Calculations on Al₆InMgBa₂ (space group #21) with PBEsol yield a cell volume per atom of 24 Å³ per atom.